Calculations on a (110) slab of monoclinic Pb₅STe₄ [C2/m] (film thickness 8.5 Å) with r²SCAN yield a surface energy γ of 0.32 J/m^2. Calculations on a (110) slab of monoclinic BeTlCl₃ [C2/m] (film thickness 6.8 Å) with r2SCAN+rVV10 yield a surface energy γ of 0.22 J/m^2. With r²SCAN, we obtain for a (112̄0) slab of rhombohedral BaNiGe₂ [R3̄m] (film thickness 14.2 Å) a surface energy γ of 0.74 J/m^2. With LDA, we obtain for the (100) surface of Zr2Si [I4/mmm] (9.7 Å film) (remark: doubtful: it includes the strain energy of another functional's geometry) a surface energy γ of 2.25 J/m^2. Calculations on a (112̄0) slab of rhombohedral MgSn₄Te₅ [R3̄m] (film thickness 4.4 Å) with HSE (remark: doubtful: it includes the strain energy of another functional's geometry) yield a surface energy γ of 0.12 J/m^2. With SG4, we obtain for the (10-10) surface of Sr2Pt3Zn6 [P-62m] (13.3 Å film) (remark: doubtful: it includes the strain energy of another functional's geometry) a surface energy γ of 0.98 J/m^2. Calculations on a (001) slab of cubic CaSnF₆ [Fm3̄m] (film thickness 12.7 Å) with PET-OMat-S (machine-learned potential) yield a surface energy γ of 0.31 J/m^2. Calculations on a (110) slab of cubic MgLaYAl [F4̄3m] (film thickness 10.6 Å) with MACE-MPA-0 (machine-learned potential) yield a surface energy γ of 0.86 J/m^2. Calculations on the (111) surface of Cs2TaI6 [Fm-3m] (6.6 Å film) with optPBE-vdW (remark: doubtful: it includes the strain energy of another functional's geometry) yield a surface energy γ of 0.16 J/m^2. Calculations on a (110) slab of tetragonal Sc₂ZnAl [P4/mmm] (film thickness 7.0 Å) with r²SCAN yield a surface energy γ of 1.44 J/m^2. Calculations on the (11-20) surface of CdCN2 [R-3m] (15.9 Å film) with HSE yield a surface energy γ of 0.45 J/m^2. Calculations on a (100) slab of tetragonal Cr₃Rh₄ [I4/mmm] (film thickness 5.3 Å) with LDA (remark: doubtful: it includes the strain energy of another functional's geometry) yield a surface energy γ of 3.04 J/m^2. Calculations on a (100) slab of tetragonal SrMg₂PtGe [I4mm] (film thickness 8.8 Å) with PET-MAD-S 1.6 (machine-learned potential) yield a surface energy γ of 1.04 J/m^2. With SevenNet-l3i5 (machine-learned potential), we obtain for a (100) slab of tetragonal La₄CoBi₂ [I4/mmm] (film thickness 12.4 Å) a surface energy γ of 0.32 J/m^2. Calculations on a (110) slab of orthorhombic La₃Ni₃Ge₂ [Cmcm] (film thickness 7.8 Å) with BEEF-vdW (remark: doubtful: it includes the strain energy of another functional's geometry) yield a surface energy γ of 1.07 J/m^2. Calculations on a (112̄0) slab of hexagonal YTlSeTe [P6̄m2] (film thickness 4.2 Å) with PET-OMAD-S (machine-learned potential) yield a surface energy γ of 0.42 J/m^2. Calculations on a (010) slab of orthorhombic SrAu₂AgGe [Imm2] (film thickness 9.0 Å) with AM05 (remark: doubtful: it includes the strain energy of another functional's geometry) yield a surface energy γ of 0.90 J/m^2. Calculations on the (10-10) surface of MnSn [P6/mmm] (7.7 Å film) with GGA-PBEsol yield a surface energy γ of 1.47 J/m^2. Calculations on a (100) slab of tetragonal MoCr₃Rh₄ [I4/mmm] (film thickness 9.3 Å) with r²SCAN (remark: not the ground state; doubtful: it includes the strain energy of another functional's geometry) yield a surface energy γ of 2.34 J/m^2. With GGA-PBEsol, we obtain for a (001) slab of orthorhombic ZrRuIn [Cmcm] (film thickness 11.0 Å) a surface energy γ of 1.74 J/m^2. Calculations on a (110) slab of tetragonal ZrTiPd [P4/mmm] (film thickness 9.0 Å) with PET-OMAD-S (machine-learned potential) yield a surface energy γ of 1.74 J/m^2. With HSE, we obtain for the (001) surface of Sr2P [Fd-3m] (12.5 Å film) (remark: doubtful: it includes the strain energy of another functional's geometry) a surface energy γ of 0.43 J/m^2. Calculations on a (112̄0) slab of hexagonal SrHOCl [P6₃mc] (film thickness 6.2 Å) with AM05 (remark: doubtful: it includes the strain energy of another functional's geometry) yield a surface energy γ of 0.49 J/m^2. Calculations on a (010) slab of orthorhombic Pd₂B [Pnnm] (film thickness 7.6 Å) with SG4 (remark: doubtful: it includes the strain energy of another functional's geometry) yield a surface energy γ of 1.91 J/m^2. Calculations on a (010) slab of monoclinic Pd₄AuIn [C2/m] (film thickness 5.9 Å) with HSE (remark: doubtful: it includes the strain energy of another functional's geometry) yield a surface energy γ of 1.43 J/m^2. With r2SCAN+rVV10, we obtain for the (0001) surface of Ba3CrN3 [P63/m] (13.5 Å film) a surface energy γ of 0.73 J/m^2. Calculations on a (111) slab of L1₂-ordered Pd₃Ag (film thickness 4.5 Å) with GGA-PBEsol yield a surface energy γ of 1.52 J/m^2. Calculations on a (112̄0) slab of trigonal Hf₂Ni₄ZnAl [P3̄m1] (film thickness 10.1 Å) with PET-OMat-S (machine-learned potential) yield a surface energy γ of 1.92 J/m^2. Calculations on the (110) surface of V5Sb4 [I4/m] (13.8 Å film) with HSE (remark: doubtful: it includes the strain energy of another functional's geometry) yield a surface energy γ of 0.57 J/m^2. Calculations on a (101̄0) slab of hexagonal Sc₂Fe₃Si [P6₃/mmc] (film thickness 4.2 Å) with SevenNet-0 (machine-learned potential) yield a surface energy γ of 1.74 J/m^2. Calculations on a (110) slab of tetragonal CoCu₂Al₂ [I4mm] (film thickness 8.4 Å) with r²SCAN yield a surface energy γ of 1.42 J/m^2. Calculations on the (100) surface of MnPdNiGa [I-4m2] (3.8 Å film) with GGA-PBEsol yield a surface energy γ of 1.79 J/m^2.